Computed values

According to PET-MAD-S 1.6 (machine-learned potential), In$_{2}$AgSrGe in I4mm has a lowest optical phonon at the zone centre (negative if imaginary) of 64.36 cm⁻¹.
According to PET-MAD-S 1.6 (machine-learned potential), ordered RbBr$_{0.75}$I$_{0.25}$ in Cmmm has a bulk modulus of 12 GPa.
At the r2SCAN meta-GGA level, CuPSe in Pnma (on the lattice of CuPS) shows a mean distance to the nearest neighbour of 2.160 Å and a mean distance from the Se site to its 4 nearest neighbours of 2.292 Å.
According to HISS, NiRu$_{3}$Mo$_{2}$ in P$\bar{6}$m2 (+6.75% shear, axes [11$\bar{2}$0] and [1$\bar{1}$00]) has a net moment of 0.22 μB per atom.
According to r2SCAN meta-GGA, Ti2CuPd5 in I4/mmm (-1.2% biaxial strain in the (001) plane) (remark: doubtful: two programs disagree under PBEsol) has a net moment of 0.15 μB per atom.
At the DFT-LDA level, In4AsSb3 in R3m shows a volume of 32.2 Å³ per atom.
At the DFT (PBEsol) level, wurtzite-derived Mg$_{2}$SbN$_{3}$ in Cmc2$_{1}$ shows a lowest optical phonon at the zone centre (negative if imaginary) of 132.8 cm⁻¹, a mean lattice thermal conductivity at 300 K of 35.55 W/(m K) and a mean lattice thermal conductivity at 300 K with a single isotope of each element of 36.82 W/(m K).
At the r2SCAN meta-GGA level, InLaC in P4/nmm shows a volume of 24.6 Å³ per atom.
At the MEAM (force field) level, Mo (-0.8% (110) biaxial strain) shows an energy relative to the unstrained cell of 2.905 meV/atom and a mean in-plane stress, positive in tension of -3.759 GPa.
According to DFT-LDA, MgAl2Se4 in P-42m (remark: without LO-TO splitting) has a top optical phonon of 418 cm⁻¹.
At the HSE06 hybrid DFT level, IrCo$_{5}$Sc$_{2}$B$_{4}$ in Cmmm shows an energy of formation of -0.40 eV per atom.
According to HISS, Ga$_{4}$AlSr in P6/mmm (cell parameters taken from SrMgGa$_{4}$) has a density of states within about 0.2 eV of the Fermi level of 0.317 states/eV per atom.